DFT results

chalcopyrite silver gallium telluride | HSE06 with spin-orbit coupling where it matters, averaged at 300 K, over all directions | avg. m_h* at the HSE06 level: 0.36 mₑ
Mo3W4 (I4/mmm, No. 139) | DFT (r2SCAN) | r2SCAN plasma frequency: 7.39 eV | ρ(300 K) for 8 nm × 8 nm wire from r2SCAN: 17.8 μΩ-cm | phonon-limited resistivity at 77 K from the Ziman formula (r2SCAN): 0.75 μΩ-cm | τ_Drude (300 K, r2SCAN): 14.2 fs | temperature coefficient of resistivity (TCR) due to electron-phonon scattering at 300 K, calculated with r2SCAN: 0.376 % per K | resistivity ratio of the least conductive to the most conductive direction at the r2SCAN level: 1.01
Sc4SeTe4 (C2/m, No. 12) | Eliashberg theory (on r2SCAN's linear response, with PBEsol's spin-orbit correction) | product λ⟨ω²⟩ of EPC constant and mean square phonon frequency in r2SCAN, with any SOC correction: 110 meV² | logarithmic average phonon frequency ω_log in r2SCAN, including any spin-orbit correction: 14.5 meV
CHf4N3 (R-3m, No. 166) | DFT (r2SCAN) | r2SCAN plasma frequency: 7.42 eV | ρ(300 K) for 8 nm × 8 nm wire from r2SCAN: 24.9 μΩ-cm | phonon-limited resistivity at 77 K from the Ziman formula (r2SCAN): 2.05 μΩ-cm | τ_Drude (300 K, r2SCAN): 5.5 fs | phonon-limited TCR at 300 K: 0.419 % per K | resistivity ratio of the least conductive to the most conductive direction at the r2SCAN level: 1.31